[r2SCAN molecular dynamics] F-modified Mo(110) (4.8 F nm⁻² added to the bare surface), recoil ejection of F from the surface, kick along the outward normal to the F atom, which has 3 F-Mo bonds to the surface and is outermost, 0.84 nm² cell at 0 K, one trajectory after a recoil of 5.613 eV (remark: the fragment may still share charge with the slab where its flight was stopped): strongest attractive force pulling the fluorine atom back towards the surface = 2.67 eV/Å, outward normal displacement of F at peak force = 0.80 Å, θ_exit (from the surface normal, as the F comes clear) = 4 degrees, parallel kinetic energy E∥ of F on clearing the surface = 0.00 eV, slab kinetic energy as the F atom clears the surface = 0.11 eV, Δr_max of the slab atoms as the ejected F comes clear = 0.13 Å